Calculated properties

| Crystal | System | Theory | Remark | Result |
|---|---|---|---|---|
| gaseous RuClBr | name: bromochlororuthenium | binary-encounter-Bethe (BEB) theory on Hartree-Fock orbitals with an ωB97M-V threshold | not checked against measurements | total electron-impact ionization cross section at 12 eV 0.293 Å² |
| gaseous SF5Br | name: bromopentafluorosulfur | binary-encounter-Bethe (BEB) theory on G0W0 levels//ωB97X-D3(BJ) | not checked against measurements | total electron-impact ionization cross section at 12 eV 0.0281 Å²; total electron-impact ionization cross section at 15 eV 0.680 Å²; total electron-impact ionization cross section at 20 eV 2.36 Å²; total electron-impact ionization cross section at 30 eV 5.95 Å²; total electron-impact ionization cross section at 50 eV 9.78 Å²; total electron-impact ionization cross section at 70 eV 11.3 Å² |